## α-cristobalite SiO₂ (101) with silanol number αOH = 4.9 nm⁻² (single silanols), O atom (in C6H15O3Si; bonded to C and Si; accepting an H bond from O; one of 3 alike) of the adsorbed product of the step O-H* + Si(OEt)4 → O-Si(OEt)3* + EtOH, surface coverage 0.61 nm⁻²
r2SCAN+rVV10 results
remark: the product may have lower forms
bond length O-C: 1.45 Å
bond length O-Si: 1.63 Å
hydrogen-bond length from H to its acceptor (accepted from O): 1.81 Å
height above the adsorbate-free surface's top heavy atom: 1.4 Å

## O(2×1)/Mo(110) with threefold-hollow adsorption at θ_O = 0.5, O atom (bonded to C, and to 3 Mo of the surface) of intact adsorbed hexafluoroacetylacetone (enol), surface coverage 0.89 nm⁻²
r2SCAN+rVV10 results
remark: at best metastable, as a reacted form is lower
bond length O-C: 1.36 Å
shortest bond length O-Mo (to the surface): 2.13 Å
longest bond length O-Mo (to the surface): 2.34 Å
height above the adsorbate-free surface's top heavy atom: 0.4 Å

## β-silicon nitride, complex formed by carbon replacing nitrogen and the oxygen interstitial, C1-symmetric defect with net charge +2
r2SCAN meta-GGA results
bond length O-C (at the defect): 1.380 Å
net spin moment: 1 μB

## Ir(111) (clean surface), O atom (bonded to C and Si, and to Ir of the surface; one of 2 alike) of intact adsorbed Si(OEt)4, surface coverage 0.98 nm⁻²
r2SCAN+rVV10 results
bond length O-C: 1.46 Å
bond length O-Si: 1.65 Å
bond length O-Ir (to the surface): 2.40 Å
height above the adsorbate-free surface's top heavy atom: 2.4 Å